Simulation summary

[PET-OMat-S (machine-learned potential)] MnSeTe (space group P2_1/c), +1.2% uniaxial strain along [001]: energy relative to the unstrained cell = 1.310 meV/atom, uniaxial stress, positive in tension = 1.715 GPa
[SevenNet-0 (machine-learned potential)] La2IrSn4 (space group Amm2), +3% biaxial strain in the (010) plane: energy relative to the unstrained cell = 11.40 meV/atom, mean in-plane stress, positive in tension = 2.066 GPa
[HSE06@PBE] HfSeO, two-dimensional (2D) nanosheet, +0.5% biaxial strain in its plane: theoretical smallest direct gap = 2.737 eV
[PBE+U] TlCrSiO4 (space group P213): net magnetic moment = 0.43 μB/atom
[HSEsol] Ge2SbScTe5 (space group P3m1): theoretical smallest direct gap = 0.672 eV
[PBEsol] Al4SbAs3 (space group P-43m): mean electron effective mass = 0.14 m_e
[PBEsol] CrMnPGe (space group Cm), -1% uniaxial strain along [100] (remark: doubtful): net magnetic moment = 0.00 μB/atom
[r2SCAN] Pd6GeBi (space group R-3m), +1.5% biaxial strain in the (0001) plane: density of states within about 0.2 eV of the Fermi level = 0.533 states/eV per atom, energy relative to the unstrained cell = 4.853 meV/atom, mean in-plane stress, positive in tension = 3.247 GPa